Computed values

We ran DFT-r2SCAN on Ca2GaRuO6 (space group P21/c) (at 600 K) and found that its cubic forces at classical thermal displacements percent of harmonic is 22, its four phonon percent of heat carrying phonons scattering is 11 and its tunnelling percent of conductivity is 25.